KRbAg2O4 (space group Amm2) by AM05 → energy of mixing from RbAgO2 and KAgO2 in the Cmcm structure 4.314 meV/atom